{"compound": "Ag5Sn", "space_group": "Cmmm", "system": "(100) slab, 4.2 Å film", "method": "GGA-PBEsol", "mean density of states in a window of roughly ±0.2 eV centred on E_F [states/eV per atom]": 0.368}